Calculated properties

## SmCuSn (P63mc)
r²SCAN results
5d orbital population per Sm atom (occupied states): 2.3
mean energy of the filled samarium 5d states measured from the Fermi level: -2.52 eV
3d orbital population per Cu atom (occupied states): 9.7
mean energy of the filled copper 3d states measured from the Fermi level: -3.29 eV
5s orbital population per Sn atom (occupied states): 1.4
mean energy of the filled tin 5s states measured from the Fermi level: -7.86 eV

## AgCrSnS3 (Cmcm)
r²SCAN results
5p orbital population per Sn atom (occupied states): 2.0
3p orbital population per S atom (occupied states): 4.7
band center ε_3p − E_VBM of occupied S states: -3.22 eV

## lanthanum aluminum germanide (La₃Al₄Ge₄) (C2/m, #12)
r²SCAN results
4s orbital population per Ge atom (occupied states): 1.3
mean energy of the filled germanium 4s states measured from the Fermi level: -9.08 eV
4p orbital population per Ge atom (occupied states): 2.9
mean energy of the filled germanium 4p states measured from the Fermi level: -3.25 eV

## tantalum manganese germanide (TaMnGe) (P6̄2m, #189)
r²SCAN results
4p orbital population per Ge atom (occupied states): 3.2
mean energy of the filled germanium 4p states measured from the Fermi level: -4.09 eV

## BaZnCrF7 (P21/c)
r2SCAN+U results
5p orbital population per Ba atom (occupied states): 6.0
band center ε_5p − E_VBM of occupied Ba states: -10.13 eV
3d orbital population per Zn atom (occupied states): 10
band center ε_3d − E_VBM of occupied Zn states: -3.81 eV
3d orbital population per Cr atom (occupied states): 3.9
band center ε_3d − E_VBM of occupied Cr states: -1.98 eV

## Ta₃W₂Rh intermetallic (P4/mmm, #123)
r²SCAN results
5d orbital population per Ta atom (occupied states): 3.9
mean energy of the filled tantalum 5d states measured from the Fermi level: -2.74 eV
5d orbital population per W atom (occupied states): 5.1
mean energy of the filled tungsten 5d states measured from the Fermi level: -2.36 eV
4d orbital population per Rh atom (occupied states): 8.2
mean energy of the filled rhodium 4d states measured from the Fermi level: -3.56 eV

## titanium copper tin carbide (Ti₄CuSnC₂) (P6̄m2, #187)
r²SCAN results
5p orbital population per Sn atom (occupied states): 2.9
2p orbital population per C atom (occupied states): 3.4
mean energy of the filled carbon 2p states measured from the Fermi level: -3.57 eV

## ScMg₂Au intermetallic (Cmcm, #63)
r²SCAN results
3d orbital population per Sc atom (occupied states): 2.0
mean energy of the filled scandium 3d states measured from the Fermi level: -1.46 eV
5d orbital population per Au atom (occupied states): 9.7
mean energy of the filled gold 5d states measured from the Fermi level: -5.38 eV

## Tl₃Sb₂AsTe₆ (C2/m, #12)
r2SCAN+rVV10 results
5s orbital population per Te atom (occupied states): 1.8
band center ε_5s − E_VBM of occupied Te states: -11.18 eV
5p orbital population per Te atom (occupied states): 4.2
band center ε_5p − E_VBM of occupied Te states: -2.65 eV

## cesium rubidium indium iodide (Cs₂Rb₃InI₆) (C2/m, #12)
r2SCAN+rVV10 results
5p orbital population per In atom (occupied states): 0.9
5p orbital population per I atom (occupied states): 5.7
band center ε_5p − E_VBM of occupied I states: -1.28 eV

## HfFe3P2 (C2/m)
r²SCAN results
5d orbital population per Hf atom (occupied states): 3.3
mean energy of the filled hafnium 5d states measured from the Fermi level: -3.43 eV
3d orbital population per Fe atom (occupied states): 6.9
mean energy of the filled iron 3d states measured from the Fermi level: -2.60 eV
3p orbital population per P atom (occupied states): 3.7
mean energy of the filled phosphorus 3p states measured from the Fermi level: -5.57 eV

## barium niobium oxide (BaNb₅O₁₃) (Pbcm, #57)
r²SCAN results
5p orbital population per Ba atom (occupied states): 5.9
mean energy of the filled barium 5p states measured from the Fermi level: -13.79 eV
4d orbital population per Nb atom (occupied states): 2.5
mean energy of the filled niobium 4d states measured from the Fermi level: -6.74 eV
2p orbital population per O atom (occupied states): 4.9
mean energy of the filled oxygen 2p states measured from the Fermi level: -5.62 eV

## Sc₂ZnGa₅ intermetallic (Pbam, #55)
r²SCAN results
4p orbital population per Ga atom (occupied states): 2.2
mean energy of the filled gallium 4p states measured from the Fermi level: -3.71 eV

## barium gallium arsenide (Ba₃Ga₃As₅) (R3̄c, #167)
r2SCAN+rVV10 results
5p orbital population per Ba atom (occupied states): 6.0
band center ε_5p − E_VBM of occupied Ba states: -13.47 eV
4s orbital population per Ga atom (occupied states): 1.1
band center ε_4s − E_VBM of occupied Ga states: -6.98 eV
4p orbital population per Ga atom (occupied states): 2.0
4s orbital population per As atom (occupied states): 1.6

## barium cadmium fluoride (BaCd₂F₇) (I4/mmm, #139)
r²SCAN results
5p orbital population per Ba atom (occupied states): 5.9
mean energy of the filled barium 5p states measured from the Fermi level: -8.26 eV
4d orbital population per Cd atom (occupied states): 9.9
mean energy of the filled cadmium 4d states measured from the Fermi level: -4.78 eV
2p orbital population per F atom (occupied states): 5.7
mean energy of the filled fluorine 2p states measured from the Fermi level: -1.48 eV

## aluminum chromium molybdenum oxide (AlCrMoO₆) (P4₂nm, #102)
r2SCAN+U results
3p orbital population per Al atom (occupied states): 0.6
band center ε_3p − E_VBM of occupied Al states: -5.19 eV
3d orbital population per Cr atom (occupied states): 4.0
band center ε_3d − E_VBM of occupied Cr states: -2.39 eV
4d orbital population per Mo atom (occupied states): 3.2
band center ε_4d − E_VBM of occupied Mo states: -5.36 eV

## La12Ru6Sn (Im-3)
r²SCAN results
5d orbital population per La atom (occupied states): 2.1
mean energy of the filled lanthanum 5d states measured from the Fermi level: -1.68 eV
4f orbital population per La atom (occupied states): 0.2
mean energy of the filled lanthanum 4f states measured from the Fermi level: -1.45 eV
4d orbital population per Ru atom (occupied states): 7.4
mean energy of the filled ruthenium 4d states measured from the Fermi level: -1.95 eV

## EuI₃O₉ (P2₁/c, #14)
r²SCAN results
5d orbital population per Eu atom (occupied states): 1.1
band center ε_5d − E_VBM of occupied Eu states: -3.21 eV
4f orbital population per Eu atom (occupied states): 6.2
band center ε_4f − E_VBM of occupied Eu states: -1.04 eV
5p orbital population per I atom (occupied states): 2.2
band center ε_5p − E_VBM of occupied I states: -5.00 eV

## silver magnesium neptunium oxide (AgMg₂NpO₆) (R3, #146)
r²SCAN results
2p orbital population per O atom (occupied states): 4.8
band center ε_2p − E_VBM of occupied O states: -2.99 eV

## double perovskite La₂MnTiO₆
r2SCAN+U results
3d orbital population per Ti atom (occupied states): 1.9
band center ε_3d − E_VBM of occupied Ti states: -4.33 eV
2p orbital population per O atom (occupied states): 4.9
band center ε_2p − E_VBM of occupied O states: -3.45 eV

## ordered Mg₀.₂₅Hg₀.₇₅Br₂ (R3̄m, #166)
r2SCAN+rVV10 results
5d orbital population per Hg atom (occupied states): 10
band center ε_5d − E_VBM of occupied Hg states: -5.60 eV
4p orbital population per Br atom (occupied states): 5.6
band center ε_4p − E_VBM of occupied Br states: -1.71 eV

## FeCuZn₂ intermetallic (R3̄m, #166)
r²SCAN results
3d orbital population per Fe atom (occupied states): 6.8
mean energy of the filled iron 3d states measured from the Fermi level: -2.53 eV
3d orbital population per Cu atom (occupied states): 9.8
mean energy of the filled copper 3d states measured from the Fermi level: -3.28 eV
3d orbital population per Zn atom (occupied states): 10
mean energy of the filled zinc 3d states measured from the Fermi level: -7.79 eV

## hafnium tin selenide (HfSnSe₃) (Pnma, #62)
r2SCAN+rVV10 results
5d orbital population per Hf atom (occupied states): 2.6
5s orbital population per Sn atom (occupied states): 1.8
band center ε_5s − E_VBM of occupied Sn states: -5.52 eV
5p orbital population per Sn atom (occupied states): 1.8
4p orbital population per Se atom (occupied states): 4.5
band center ε_4p − E_VBM of occupied Se states: -2.69 eV

## C₁₇H₁₇NO₃ (P2₁/m, #11)
r2SCAN+rVV10 results
2p orbital population per N atom (occupied states): 1.8
band center ε_2p − E_VBM of occupied N states: -8.06 eV

## Rb3YAc2Te6 (C2/m)
r2SCAN+rVV10 results
4p orbital population per Rb atom (occupied states): 6.0
band center ε_4p − E_VBM of occupied Rb states: -10.75 eV
4d orbital population per Y atom (occupied states): 1.7
6d orbital population per Ac atom (occupied states): 1.8
5f orbital population per Ac atom (occupied states): 0.4
band center ε_5f − E_VBM of occupied Ac states: -1.99 eV

## Cs₂TlBi intermetallic (P2₁/m, #11)
r2SCAN+rVV10 results
5p orbital population per Cs atom (occupied states): 5.9
band center ε_5p − E_VBM of occupied Cs states: -9.82 eV
6s orbital population per Tl atom (occupied states): 1.7
band center ε_6s − E_VBM of occupied Tl states: -5.88 eV
6p orbital population per Tl atom (occupied states): 1.8
6s orbital population per Bi atom (occupied states): 1.7

## scandium nickel silicide (Sc₃Ni₄Si₄) (Immm, #71)
r²SCAN results
3d orbital population per Sc atom (occupied states): 2.0
mean energy of the filled scandium 3d states measured from the Fermi level: -2.35 eV
3d orbital population per Ni atom (occupied states): 8.9
mean energy of the filled nickel 3d states measured from the Fermi level: -2.33 eV
3p orbital population per Si atom (occupied states): 3.2
mean energy of the filled silicon 3p states measured from the Fermi level: -3.39 eV

## C₁₈H₂₄N₄O₈S₂ (P1̄, #2)
r2SCAN+rVV10 results
2p orbital population per C atom (occupied states): 2.8
band center ε_2p − E_VBM of occupied C states: -4.73 eV
1s orbital population per H atom (occupied states): 0.6
band center ε_1s − E_VBM of occupied H states: -6.12 eV
2p orbital population per O atom (occupied states): 4.9
band center ε_2p − E_VBM of occupied O states: -3.26 eV

## BaCe(PO4)2 (C2)
r²SCAN results
5p orbital population per Ba atom (occupied states): 6.0
band center ε_5p − E_VBM of occupied Ba states: -9.85 eV
5d orbital population per Ce atom (occupied states): 1.3
band center ε_5d − E_VBM of occupied Ce states: -3.53 eV
4f orbital population per Ce atom (occupied states): 0.8
band center ε_4f − E_VBM of occupied Ce states: -1.40 eV

## C₅H₈S₂ (P2₁/c, #14)
r2SCAN+rVV10 results
2p orbital population per C atom (occupied states): 3.1
1s orbital population per H atom (occupied states): 0.6
band center ε_1s − E_VBM of occupied H states: -5.61 eV
3p orbital population per S atom (occupied states): 4.1
band center ε_3p − E_VBM of occupied S states: -2.29 eV

## Ca2Au3Zn4Ga (P-4m2)
r²SCAN results
5d orbital population per Au atom (occupied states): 9.8
mean energy of the filled gold 5d states measured from the Fermi level: -5.01 eV
3d orbital population per Zn atom (occupied states): 10
mean energy of the filled zinc 3d states measured from the Fermi level: -7.58 eV
4s orbital population per Ga atom (occupied states): 1.6
mean energy of the filled gallium 4s states measured from the Fermi level: -6.22 eV

## CsLaTeCl2 (Cmcm)
r2SCAN+rVV10 results
5p orbital population per Cs atom (occupied states): 6.0
band center ε_5p − E_VBM of occupied Cs states: -7.11 eV
5d orbital population per La atom (occupied states): 1.7
4f orbital population per La atom (occupied states): 0.2
band center ε_4f − E_VBM of occupied La states: -1.20 eV
5s orbital population per Te atom (occupied states): 1.7